Simulation summary

Crystal & Space group & Method & Electron mean free path λ (300 K) [nm] \\
\hline
L12 zirconium trialuminide & - & r²SCAN & 10.20 \\
Mo2NbZr & #225 & r²SCAN & 4.777 \\